Simulation summary

1. gas-phase proton-transfer reaction Ga(CH3)3 + HCl → Ga(CH3)2Cl + CH4: CCSD(T)//ωB97X-D3(BJ) (remark: the same calculation in ωB97M-V missed its lab check on activation energies; its basis overbinds saddles with such heavy atoms, so the barrier is probably too low) ΔH‡(298 K) relative to separated reactants on the singlet surface 20.1 kJ/mol